First-principles data

Formula & Space group & Case & Functional & Remark & Result & lab value \\
\hline
tetragonal Ti$_2$Fe$_4$GeSi & P4/mmm & (2 0 1) surface plane, nonmagnetic calculation & PBEsol & may be polar & surface energy σ 3.2 J m⁻² & - \\
monoclinic SrSn$_3$Nb$_8$O$_{24}$ & C2 & - & r2SCAN & - & magnetization M 0.0 Bohr magnetons per atom & - \\
chalcopyrite MgSnAs$_2$ & I$\bar{4}$2d & - & G₀W₀@r²SCAN (with r²SCAN's spin-orbit coupling added) & - & calculated min. direct gap (G0W0, incl. SOC) 1.42 eV; calculated E$_g$,dir − E$_g$ (G0W0+SOC) 0.00 eV & - \\
MgNi2O4 & P2/m & - & r²SCAN+U & - & shear modulus μ 92 GPa; Young's modulus of elasticity 229 GPa & - \\
orthorhombic Li$_2$Mg$_2$SiTeS$_4$ & Imm2 & - & r2SCAN & - & volume 23 A^3/atom & - \\
LiAl5Sb4Te2 & C2 & (101) surface & r²SCAN+rVV10 & - & VBM depth below vacuum 5.2 eV & - \\
trigonal RuBr$_2$ & P$\bar{3}$m1 & - & HSE06 & - & calculated energy band gap 2.4 eV & - \\
monoclinic BiTe & C2/m & - & r2SCAN & - & mass per unit volume 7.71 g/cm3; crystal binding energy relative to isolated atoms 2.47 eV atom⁻¹; DOS at the Fermi level 0.123 per eV per atom & BiTe (tsumoite, P-3m1): density = 8.16 g/cm³ (natural mineral, directly measured) \\
rhombohedral SnP$_3$ & R$\bar{3}$m & element: Sn & r²SCAN+rVV10, harmonic & - & softest optical mode frequency at the Γ point (r2SCAN, negative for an unstable mode) 75 1/cm; r2SCAN maximum zone-center phonon frequency without the nonanalytic correction 406 1/cm; DFT (r2SCAN) frequency of the lowest-lying period-doubling lattice mode (imaginary taken as negative) 47 1/cm; softest unstable phonon frequency calculated with the r2SCAN functional (negative, or 0 if there is none) 0 1/cm; upper limit of the r2SCAN phonon spectrum 415 1/cm; r²SCAN mean phonon frequency 231 1/cm & - \\
cubic SnTe & P2$_1$3 & (1 1 0) surface plane & r²SCAN+rVV10 & - & surface energy σ 0.3 J m⁻² & - \\
CdAl12Sn5O24 & Pm & - & the Bethe-Salpeter equation (on r²SCAN's bands) & - & lowest singlet exciton binding energy from the Bethe–Salpeter equation 0.872 eV; total oscillator strength of the lowest bright exciton 0.13 per nm³; first bright exciton's oscillator strength in its most strongly absorbed polarisation 0.4 per nm³; ΔE$_{ST}$ 143.1 meV & - \\
tetragonal KLa$_2$AlSe$_5$ & I4/mcm & - & r2SCAN & - & bulk modulus K 48 GPa & - \\
K3PO4 & P213 & - & a learned potential, on slabs that it relaxed and DFT didn't & - & area-weighted surface energy of the Wulff shape (MLIP-relaxed slabs, no DFT relaxation) 0.46 J m⁻²; surface area share of the dominant form in the equilibrium morphology (slabs relaxed by ML potential, not DFT) 73 %; flatness of the equilibrium crystal shape from slabs relaxed with a machine-learning potential rather than DFT 1; equilibrium morphology elongation (slabs optimised with an ML potential, not with DFT) 1; Wulff particle sphericity Ψ (surface slabs relaxed by a machine-learning force field, not DFT) 0.95 & - \\
orthorhombic ErPt & Pnma & - & r2SCAN & 4f levels left out & calculated energy band gap 0.0 eV & - \\
monoclinic CuVMoS$_4$ & P2$_1$/c & - & r2SCAN & with most of the surface rearranged & weighted surface energy of the Wulff shape 0.86 J m⁻²; surface area fraction of the dominant form on the equilibrium crystal shape 35 %; equilibrium crystal shape (ECS) flatness 1.78; particle elongation (Gibbs–Wulff construction) 1.03; equilibrium crystal shape (ECS) sphericity Ψ 0.88; E$_f$ of a 5 nm nanoparticle -0.765 eV atom⁻¹ & - \\
monoclinic Lu$_3$C$_2$ & C2/m & (1 0 $\bar{1}$) surface plane & r2SCAN & - & work function Φ 3.0 eV & - \\
tetragonal NiPt$_2$Sn$_6$ & P4bm & - & r2SCAN & - & volume 21 A^3/atom & - \\
monoclinic YAlO$_3$ & C2/c & - & r2SCAN & - & mass per unit volume 5.36 g/cm3; formation energy ΔE$_{cp}$ relative to the most competing phases 12 meV/atom & YAlO3 (perovskite, Pnma): density = 5.35 g/cm³ (from unit-cell volume) \\
Al4B6O15 & P21 & - & r²SCAN+rVV10 & - & formation energy -2.8 eV atom⁻¹ & - \\
orthorhombic MoRe$_2$As$_7$ & Cmce & - & RPBE & - & DFT-RPBE adsorption energy E$_{ads}$ of H -0.24 eV & - \\
tetragonal MgZnO$_2$ & P4/mmm & - & r²SCAN, averaged at 300 K, over all directions & - & average hole effective mass 0.92 m0 & - \\
monoclinic AgBO$_2$ & Cc & - & r2SCAN & no self-trapped carrier was found & STH binding energy 0.00 eV & - \\
hexagonal Ti$_3$PtC$_2$ & P6$_3$/mmc & - & PBEsol & - & volume 12 A^3/atom & - \\
trigonal ZnGa$_4$As$_4$Te & P$\bar{3}$m1 & (0001) surface plane & r²SCAN+rVV10 & - & work function Φ 6.1 eV & - \\
orthorhombic LiGdH$_2$O & Pnma & - & r2SCAN & - & shear modulus μ 51 GPa; Young's modulus of elasticity 128 GPa & - \\
Fe2TeO6 & P42/mnm & neutral O vacancy & r²SCAN+rVV10 & - & ΔM$_{tot}$ per vacancy 0.00 Bohr magnetons & - \\
orthorhombic LaNb$_3$O$_9$ & P2$_1$2$_1$2$_1$ & (1 0 1) surface plane & r2SCAN & - & surface energy σ 1.0 J m⁻² & - \\
Ti3ZnC & Pm-3m & - & r2SCAN & - & volume 14 A^3/atom & - \\
monoclinic Ag$_6$BiO$_8$(CO$_3$) & Cc & neutral vacancy on the O sublattice (V$_{\mathrm{O}}$), under oxygen-rich conditions & r2SCAN & - & formation enthalpy 0.1 eV & - \\
trigonal NaRuO$_3$ & P$\bar{3}$1c & - & r2SCAN & - & site magnetic moment (max.) 1.42 Bohr magnetons; magnetization 0.00 T & - \\
hexagonal B$_{10}$O$_9$N$_4$ & P$\bar{6}$ & - & r2SCAN & - & high-frequency dielectric constant ε$_∞$ (r2SCAN) 2.52 & - \\
orthorhombic Li$_2$Al$_2$SiAs$_4$ & Pnma & H at an interstitial site (H$_{\mathrm{i}}$) & the study of a defect (r²SCAN, against HSE06's band edges) & - & defect formation energy at mid-gap under the most favorable growth conditions 1.30 eV & - \\